Calculated properties

[r2SCAN on HSE06 geometries] monoclinic ZrO₂, Zr-site Si paired with Zr-site Si, charge -1, spin 1/2, about C1 symmetry, nucleus: Zr with 7 O at 2.03 to 2.31 Å, 5.79 Å from the atom with the most spin (remark: hardly checked against measurements for such a metal; this charge is never the stable one; much of the isotropic part may be the PAW potential's error; the isotropic part is numerically unsure by about 3 MHz; the orbital term is left out, and may be large; the isotropic part lacks core polarization; in a test radical the isotropic part was over 25% off the all-electron value): isotropic ⁹¹Zr HFCC = -6.59 MHz
[PBEsol at r2SCAN's lattice] beta-Ga₂O₃ (C2/m, monoclinic), Ga-site Be paired with Ga-site Si, charge 0, at a 4-fold site of Ga, C1 symmetry, local vibrational mode: the 2nd highest of 4 (remark: its lab check passed, but had no case like this): harmonic vibrational frequency = 851 cm^-1
[harmonic transition-state theory on RPBE//rev-vdW-DF2] the reaction CH3CCHCCH* → CH2CCHCCH* + H* on Sc/Si-terminated ScSi(010) (axes c < a < b): log₁₀ of the forward rate constant kf (s⁻¹) at 200 °C = 3.5, log₁₀ of the forward rate constant kf (s⁻¹) at 300 °C = 5.1, log₁₀ of the forward rate constant kf (s⁻¹) at 400 °C = 6.2, log10(k_rev/s⁻¹) at 300 °C, per site at unit coverages = 6.6
[ωB97X-D3(BJ)] gaseous Sc(OH)(OEt)2⁻, doublet, anion of: diethoxo(hydroxo)scandium: length of the shortest bond between central Sc and ligand O = 1.923 Å, longest center-to-ligand Sc–O distance = 1.953 Å, smallest angle between two Sc–O bonds at the same Sc atom = 112 degrees, ∠(O–Sc–O)_max = 113 degrees
[transition-state theory with Eckart tunneling on r2SCAN-D4//ωB97X-D3(BJ)] homogeneous gas reaction SiH(CH₃)₃ + Cl → Si(CH₃)₃ + HCl (abstraction by Cl) (remark: in ωB97M-V at 300 °C it's limited by collisions, so only an upper bound; overstated, as the saddle lies below the reactants): log₁₀ of the rate coefficient in cm³ molecule⁻¹ s⁻¹ at 100 °C in the high-pressure limit = -9.3, log₁₀ of the rate coefficient in cm³ molecule⁻¹ s⁻¹ at 200 °C in the high-pressure limit = -9.3, log₁₀ of the rate coefficient in cm³ molecule⁻¹ s⁻¹ at 300 °C in the high-pressure limit = -9.3, log₁₀ of the rate coefficient in cm³ molecule⁻¹ s⁻¹ at 400 °C in the high-pressure limit = -9.2
[binary-encounter-Bethe (BEB) theory on G0W0 levels//ωB97X-D3(BJ)] gaseous Si(OtBu)3, name: tris(tert-butoxo)silicon (remark: this method missed its lab check): σ_max (total electron-impact ionization) = 43.5 Å²
[rev-vdW-DF2] a single Nb adatom on bare MgO(100) (remark: the same calculation in r2SCAN+rVV10 missed its lab check on barriers): lowest hopping diffusion barrier = 0.597 eV
[PBEsol on rescaled r2SCAN geometries] cubic HfN (Fm3̄m, cubic), one Br atom captured by the Hf monovacancy (remark: not checked against measurements; the small cell strains the interstitial, raising its energy): log₁₀ cv for 50% Br trapping at 100 °C (cv in vacancies per host atom) = -71.8, log₁₀ cv for 50% Br trapping at 400 °C (cv in vacancies per host atom) = -40.0, log₁₀ cv for 50% Br trapping at 800 °C (cv in vacancies per host atom) = -25.3
[optB88-vdW//rev-vdW-DF2] Pt(CH₂CHCH₂)₂ on Si-terminated PtSi(011) (cell axes b < a < c) pre-covered with 17.7 Pt/nm², A = 1.58 nm² (remark: the same calculation in rev-vdW-DF2 missed its lab check on clean surfaces; the surface itself rearranges; it binds differently on the clean surface): change in adsorption energy relative to the clean surface (positive = weaker binding) = 0.57 eV
[r2SCAN molecular dynamics] Si(100)-(2×1):F with one F per dimer Si atom, one impact of a neutral 5 eV H atom, normal incidence at 0 K, aimed 0.1 Å off the highest Si, the path missing an F 1.5 Å above the top by 0.59 Å and a top-level Si by 0.10 Å, z measured downward from the host's highest atom, negative above it (remark: the total energy wasn't well conserved; one trajectory, not a mean): kinetic energy of the target slab 13.9 fs into the simulation = 0.52 eV, kinetic energy of the target slab 16.7 fs into the simulation = 0.48 eV, kinetic energy of the target slab 30.9 fs into the simulation = 0.79 eV, kinetic energy of the target slab 47.2 fs into the simulation = 0.81 eV, kinetic energy of the target slab 66.8 fs into the simulation = 0.42 eV, kinetic energy of the target slab 86.2 fs into the simulation = 0.63 eV
[r2SCAN+rVV10] hydroxylated α-cristobalite SiO₂(101) (single silanols, 4.9 OH/nm²), band of the rock of NH2 bonded to N (mixed with the bend of NH bonded to Mo and N; one mode per cell) at the reacting site after the step O-MoCl4* + N2H4 → O-MoCl3(NHNH2)* + HCl (earlier: MoCl5 binds at O-H and loses Cl as HCl), simulation cell of 1.6 nm² (remark: not checked against measurements; the product may have lower forms): infrared band strength per cell for out-of-plane polarisation = 0.8 km/mol
[TASK on r2SCAN geometries] MgZnO2 (Pmc21) with Nb on 12.5% of the Mg sites (2.6×10²¹ cm⁻³), ordered alloy, periodic array of neutral dopants, at the undoped r2SCAN lattice, no spin-orbit coupling (remark: not checked against measurements): rms electron–impurity matrix element times supercell volume at momentum transfer 0.96 Å⁻¹, 1.88 eV from the band edge = 29 eV Å³